{"compound": "HfSiO4", "space_group": "I41/amd", "system": "Al on Si's site next to P on Si's site, charge -1, spin 1/2, about C1 symmetry, nucleus: Si with 4 O at 1.62 to 1.63 Å, 5.5 Å from the atom with the most spin", "method": "HSE", "remark": "this charge is never the stable one", "spin density integrated over the atom's Voronoi cell [electrons]": 0.001}
{"compound": "a-InGaO (In:Ga = 1:2)", "system": "O atom (of a hydroxyl; neighbours Ga at 1.97 Å (which has 4 O), Ga at 1.98 Å (5 O), In at 2.42 Å (6 O); H at 0.998 Å; 1.0 Å from the defect) at interstitial H (charge -1; as a hydroxyl; nearest metals Ga at 2.3 Å, Ga at 2.5 Å, Ga at 2.5 Å, Ga at 2.6 Å and In at 3.0 Å)", "method": "r²SCAN", "remark": "such values missed their lab check; a learned potential made the glass; metals trap two of the electrons, and in HSE06 such forms are almost never as stable as charge +1; includes a lasting rearrangement of the glass", "oxygen-17 quadrupolar coupling C_Q [MHz]": -4.02, "EFG asymmetry parameter η": 0.89}
{"compound": "α-cristobalite SiO₂(101) slab bearing 4.9 single silanols (≡Si-OH) per square nanometer of surface", "system": "band of the antisymmetric C-H stretch of CH3 bonded to C (4 modes per cell) at the reacting site after the step O-H* + Hf(MeCp)2Me(OMe) → O-Hf(MeCp)2Me* + MeOH, lateral cell size 1.6 nm²", "method": "GGA-PBEsol", "remark": "not checked against measurements; the product may have lower forms", "out-of-plane IR intensity per cell [km/mol]": 5.8}
{"compound": "gaseous Sr(OH)", "system": "name: hydroxostrontium", "method": "binary-encounter-Bethe (BEB) theory on G0W0 levels//ωB97X-D3(BJ)", "remark": "this method missed its lab check", "σ_max (total electron-impact ionization) [Å²]": 7.69}
{"compound": "2×1-reconstructed Si(001) with rebonded SB steps, otherwise H-terminated", "system": "reaction Br* + H* → HBr(g) (recombinative desorption) at the two atoms of the upper terrace's last dimer (Si-Br and Si-H), 4.73 nm² slab cell", "method": "HSE06-D3(BJ)//r2SCAN+rVV10 with a CCSD(T) cluster correction", "remark": "not checked against measurements; a structure isn't fully relaxed", "reaction energy to the separated products [eV]": 2.92}
{"compound": "fluorinated (1̄11)-oriented slab of monoclinic HfO₂ with 18.3 × 10¹⁴ fluorine atoms per cm²", "system": "reaction Hf* + 4 F* + PMe3(g) → Hf vacancy + HfF4(PMe3)(g) at a top Hf atom (originally bonded to 6 F; already out on the surface, 6.3 Å from its lattice site), surface: rebuilt, cell area: 1.31 nm²", "method": "ωB97M-V//r2SCAN+rVV10", "remark": "not checked against measurements; the surface has many rebuilt forms, and lower ones may exist; the surface is metastable, as it has a lower form", "overall reaction energy per atom removed [eV]": 1.66}
{"compound": "amorphous 3:2:1 indium-gallium-zinc oxide", "system": "O atom (bonded to 2 Ga and 1 Zn; 2.72 Å from the defect) at an O vacancy (charge 0; the missing O was bonded to 1 Ga and 3 Zn; nearest metals Zn at 1.6 Å, Ga at 1.7 Å, Zn at 2.3 Å, Zn at 2.5 Å and In at 3.2 Å)", "method": "HSE06 on r2SCAN geometries", "remark": "such values missed their lab check; a learned potential made the glass", "oxygen-17 quadrupolar coupling C_Q [MHz]": 5.25}
{"compound": "hydroxylated m-HfO₂(1̄11) with 2.3 terminal and 2.3 bridging OH groups per nm²", "system": "band of the antisymmetric C-F stretch of CF bonded to C and two F (the higher in wavenumber of 2 such; one mode per cell) at the reacting site after the step OH* + CF3COOH → O2CCF3* + H2O, lateral cell size 1.3 nm²", "method": "r2SCAN+rVV10", "remark": "such values missed their lab check in r2SCAN+rVV10; the product may have lower forms", "ω_harm [cm-1]": 1218, "harmonic frequency of the deuterated isotopologue (D replacing H) [cm-1]": 1218}
{"compound": "RuAl", "space_group": "Pm-3m", "system": "I trapped at a vacancy of Ru, I next to 7 Ru and 7 Al, one Al atom moved from its own site to a site of Ru, including the vacancy's formation, I taken from HI with release of H2, removed Ru referred to the pure element", "method": "PBEsol on rescaled r2SCAN geometries", "remark": "not checked against measurements", "solution energy without ZPE correction [eV]": 3.41, "solution energy including r2SCAN zero-point energy [eV]": 3.44}
{"compound": "reaction Co(Me-amd)2* → Co(Me-amd)* + Me-amd* on Co(0001)", "system": "Me-amd: N,N'-dimethylacetamidinate", "method": "RPBE//rev-vdW-DF2", "apparent activation barrier, referenced to the gas-phase reactant [eV]": 0.81}
{"compound": "short-circuited Pt(111)/Hf₀.₅Zr₀.₅O₂(111)/Pt(111) capacitor with the film in the ferroelectric Pca2_1 phase", "system": "6 cation planes thick, ordered alloy, fcc Pt strained to fit the film, abrupt single-domain model, polarization counted from cubic fluorite, with 1 O removed for each outermost cation at its top interface, at the top electrode", "method": "TASK on r2SCAN+rVV10 geometries", "remark": "the same calculation in r2SCAN+rVV10 missed its lab check; an electrode reconstructed; includes any change in the interface's bonding", "change in the interfacial barrier E_C − E_F on ferroelectric switching (P away from minus toward the electrode) [eV]": 0.47}
{"compound": "ZnGaInO₄", "space_group": "P2/m", "system": "Li_Zn–Mg_Zn pair, Ga and Zn ordered in rows, charge 0, spin 1/2, about C1 symmetry, nucleus: In with 6 O at 2.14 to 2.26 Å, 3.11 Å from the atom with the most spin", "method": "DD-PBE0 on HSE06 geometries", "remark": "the isotropic part lacks core polarization", "¹¹⁵In isotropic hyperfine constant [MHz]": -14.9, "¹¹⁵In dipolar hyperfine coupling T (A∥ = A_iso + 2T) [MHz]": -0.53}
{"compound": "hydroxylated monoclinic ZrO2(-111), with 4.5 bridging OH per nm²", "system": "surface Zr atom (bonded to 6 O, and to N of the adsorbate; 1.5 Å below the adsorbate-free surface's top heavy atom) beside the adsorbed product of the step O-Hf(NEtMe)3* + H2O → O-Hf(NEtMe)2(OH)* + HNEtMe (earlier: Hf(NEtMe)4 binds at O-H and loses NEtMe as HNEtMe), coverage 0.75 per nm²", "method": "PBEsol ΔSCF on r2SCAN+rVV10 geometries", "remark": "its lab check passed, but had no case like this; its calibration, in a metal, may not carry over; the product may have lower forms; less sure for a transition metal in a compound", "Zr 3d5/2 binding energy (referenced to the vacuum level of the adsorbate-free surface, calibrated to one measured line) [eV]": 185.72}
{"compound": "the aqueous oxidation of the Si-Ge bond of SiH3-GeH3 (a cluster model of SiGe) by H2O2 with HF", "system": "3 further explicit waters, etchant at 1 mol/L, its parts already together, multistep oxidation", "method": "ωB97M-V/C-PCM//B3LYP-D4", "remark": "this method missed its lab check; the change with temperature is unreliable; ωB97M-V's barriers for Ge and SiGe are far above those from measured etch rates", "decadic logarithm of the Eyring–Polanyi rate per bond in s⁻¹ at 80 °C with the pre-formed etchant complex at 1 mol dm⁻³": -9.0}
{"compound": "SnO₂ (space group P42/mnm) with 1.04% of the O atoms replaced by I (5.7×10²⁰ cm⁻³)", "system": "periodic neutral dopants, r2SCAN lattice of the undoped material, dopant site symmetry m, SOC not included", "method": "LAK on r2SCAN geometries", "remark": "not checked against measurements; another form is close in energy, and other methods may prefer it", "free-electron-to-donor ratio n/N_D": 1}
{"compound": "sapphire (Al₂O₃)", "system": "point defect S_O", "method": "DD-RSH-CAM", "remark": "an unsure finite-size correction; the carriers may be the host's own; a charge may not be stable; the host's gap may be too wide", "(6+/5+) CTL above the VBM [eV]": 0.79, "(6+/5+) CTL below the CBM [eV]": 9.20}
{"compound": "TiN(111), with a full layer of O in the places of the next N, and H on one O in three", "system": "reaction O-H* + Si2Cl6 → O-Si(SiCl3)Cl2* + HCl (first ligand exchange; SiCl3 = trichlorosilyl), 0.93 nm² slab cell", "method": "r2SCAN+rVV10", "remark": "not checked against measurements", "ΔE_ads before reaction (negative if bound) [eV]": -0.72, "E(separated products) − E(separated reactants) [eV]": -0.40, "best-site reaction energy including product desorption, from separated reactants to separated products (best of the sites found) [eV]": -0.51, "reaction energy to the adsorbed product state, referenced to the separated reactants, before desorption [eV]": -0.88, "E_des of the gaseous product [eV]": 0.49}
{"compound": "cubic Sc2O3", "space_group": "Ia-3", "system": "F on O's site next to interstitial H, charge 0, C1 symmetry, atom: the defect's F, with 4 Sc and 1 O as neighbours", "method": "r²SCAN", "ω_E (stiffest axis, all other atoms clamped) [cm-1]": 383, "Einstein wavenumber along the intermediate principal axis (all other atoms fixed) [cm-1]": 298, "Einstein wavenumber along the softest principal axis (all other atoms fixed) [cm-1]": 218}
{"compound": "WBr5 adsorbed on Si-terminated tetragonal WSi2(112) precovered with 4.8 CH3 per nm²", "system": "1.24 nm² cell", "method": "rev-vdW-DF2", "remark": "this method missed its lab check on clean surfaces; the surface itself rearranges; the layer rearranges into a higher form than its reference, and a lower one may exist", "E_ads (negative if bound) [eV]": -0.76, "adsorption energy relative to that on the clean surface (positive = destabilized) [eV]": 2.66}
{"compound": "amorphous 2:1:2 indium-gallium-zinc oxide", "system": "Zn atom (bonded to 4 O; 3.81 Å from the defect) at interstitial H (charge -1; as a hydroxyl; nearest metals Zn at 2.6 Å, In at 2.6 Å, In at 2.9 Å, In at 2.9 Å and In at 3.0 Å)", "method": "r²SCAN", "remark": "such values missed their lab check; a learned potential made the glass; it may ionize in a larger cell; metals trap two of the electrons, and in HSE06 such forms are almost never as stable as charge +1", "⁶⁷Zn C_Q [MHz]": -23.2, "EFG asymmetry parameter η": 0.77}
{"compound": "surface reaction H₂* + Cl* → HCl* + H* on the Al-terminated Ni₂Al₃(101̄1) surface", "method": "optB88-vdW//rev-vdW-DF2", "remark": "not checked against measurements", "ΔE_r (each adsorbed species calculated separately) [eV]": 1.46}
{"compound": "H-passivated InN(0001̄)", "system": "reaction Mg(C5H5)2(g) + H* → MgC5H5* + C5H6(g) (exchange with a surface group; the molecule's C atom bonds to the surface group's H atom, and the rest of the molecule stays on the surface) at a surface N atom, three-quarters of the surface atoms H-terminated, A = 1.30 nm² per cell", "method": "RPBE//r2SCAN+rVV10", "remark": "not checked against measurements; a lower path may exist; the saddle may be that of another motion", "forward reaction barrier from the adsorbed state [eV]": 1.16, "E_TS relative to separated reactants [eV]": 1.45, "ΔE‡_rev (adsorbed products) [eV]": 0.16, "maximum uphill energy along the full pathway through desorption, from any state to any later one [eV]": 1.45}
{"compound": "surface reaction Si₂H₆_ad → SiH₃SiH₂_ad + H_ad on Si-terminated NiSi₂(111) in the presence of 15.6 coadsorbed Ni per nm²", "system": "simulation cell of 1.15 nm² in the surface plane", "method": "rev-vdW-DF2", "remark": "this method missed its lab check on clean surfaces' barriers; the surface itself rearranges", "activation barrier for the back reaction starting from separately adsorbed products [eV]": 0.33, "apparent activation barrier, referenced to the gas-phase reactant [eV]": -2.15}
{"compound": "gaseous CoCp(PH3)", "system": "name: (cyclopentadienyl)(phosphine)cobalt", "method": "G0W0@ωB97X-D3(BJ)//ωB97X-D3(BJ)", "remark": "not checked against measurements", "binding energy of occupied level 25 counted down from the HOMO, degenerate levels counted once [eV]": 26.3}
{"compound": "Mo interstitial in a-ZrSiO₄", "system": "charge state +2, averaged over cells", "method": "r²SCAN", "remark": "a learned potential made the glass", "Bader charge on the molybdenum (Mo) atom before migration [e]": 1.56, "total magnetization at the starting point of the migration path [μ_B]": 3, "shortest interatomic distance to Mo in the initial state of migration [Å]": 2.16, "E_strain of the glass (initial state of migration) [eV]": 2.60}
{"compound": "a-InZnO (In:Zn = 1:3)", "system": "Zn atom (bonded to 5 O; 3.82 Å from the defect) at interstitial H (charge -1; as H on metal; nearest metals Zn at 1.6 Å, Zn at 1.9 Å, In at 2.2 Å, Zn at 3.0 Å and Zn at 3.1 Å)", "method": "r²SCAN", "remark": "not checked against measurements; a learned potential made the glass; usually not the lowest form at this charge; without the cell's charged background, about 0.2 eV higher per unit of positive charge; with the core hole its sign may differ", "Zn 1s XPS binding energy shift (initial-state approximation) referenced to the mean of all Zn sites in the defect-free film [eV]": -0.38, "defect-induced initial-state shift in the Zn 1s binding energy of the same atom [eV]": -0.02}
{"compound": "the reaction ZrCpCl3* + SiH3* → ZrCpCl2* + SiH3Cl* on Si-terminated ZrSi2(021) (axes c < a < b)", "method": "harmonic transition-state theory on RPBE//rev-vdW-DF2", "log10(k_f/s⁻¹) at 200 °C, per site at unit coverages": -1.4, "log10(k_f/s⁻¹) at 300 °C, per site at unit coverages": 1.0, "log10(k_f/s⁻¹) at 400 °C, per site at unit coverages": 2.7, "common logarithm of the rate constant of the back reaction in s⁻¹ per site, at 300 °C and unit coverages": 4.7}
{"compound": "polar orthorhombic (Pca21) HfO2 with La on 6.25% of the cation sites and compensating vacancies on 1.56% of the O sites", "system": "(111) film at +1% biaxial strain, one quasi-random Hf30La2O63 cell, lowest unconstrained path found for polarization reversal in 32 formula units", "method": "GGA-PBEsol", "remark": "not checked against measurements", "energy barrier to polarisation reversal, ΔE_b [meV per formula unit]": 50.1}
{"compound": "interstitial H inside the layer in free-standing monolayer 1T-ZrSe2", "method": "r2SCAN+rVV10 + SOC", "remark": "the same atoms are lower as another defect; such values missed their lab check", "(+/-) CTL above the VBM [eV]": 0.15, "(+/-) CTL below the CBM [eV]": 0.54, "ε(+1/-1) vs. vacuum [eV]": -5.68}
{"compound": "O/Pt(111) penetration TS", "system": "4.2 oxygen adatoms per square nanometer (2 per cell), all left on the surface but the most weakly bound, which is between its best surface site and its best buried site no deeper than 2.15 Å", "method": "rev-vdW-DF2", "signed vertical distance of O above the clean slab's top atoms [Å]": 0.13, "distance from the oxygen atom to its nearest platinum neighbor [Å]": 1.92, "r(O···O) to the closest other O in the layer [Å]": 3.87, "atoms-in-molecules (AIM) charge of oxygen [e]": -0.77}
{"compound": "bixbyite In2O3", "space_group": "Ia-3", "system": "vacancy of In next to a vacancy of O, on the In site with 6 O neighbours at a mean 2.19 Å, net spin 2 μB at charge +3 and 1 μB at charge +2", "method": "DD-r2SCAN", "remark": "the same atoms are lower as another defect; the host also self-traps holes; such values missed their lab check", "E_opt (vertical), hole photoionization to the valence band from charge +3 [eV]": 2.06}
{"compound": "gaseous LaMeCl2", "system": "name: dichloro(methyl)lanthanum", "method": "binary-encounter-Bethe (BEB) theory on G0W0 levels//ωB97X-D3(BJ)", "remark": "not checked against measurements", "σ_ion (total, electron impact, 10 eV) [Å²]": 0.168, "σ_ion (total, electron impact, 12 eV) [Å²]": 0.964, "σ_ion (total, electron impact, 15 eV) [Å²]": 3.74, "σ_ion (total, electron impact, 20 eV) [Å²]": 7.72, "σ_ion (total, electron impact, 30 eV) [Å²]": 12.6, "σ_ion (total, electron impact, 50 eV) [Å²]": 16.2}